Simulation summary

A15 Nb3Ge (Pm-3n), +1.5% uniaxial strain along [110] by r2SCAN (remark: doubtful: the cells may differ in a second way, such as a distortion that only some of them made, so their differences needn't come from the stated change) -> min. Ge–1NN distance 2.877 Å
Ge₂STe₃ (Cm, No. 8) by r²SCAN+D3(BJ) -> min. Ge–1NN distance 2.256 Å, longest Ge–neighbour distance in the first coordination sphere 2.256 Å
Zr₂PbGeS₆Se₂ (Cm, No. 8) by r²SCAN+D3(BJ) -> min. Ge–1NN distance 2.374 Å, longest Ge–neighbour distance in the first coordination sphere 2.485 Å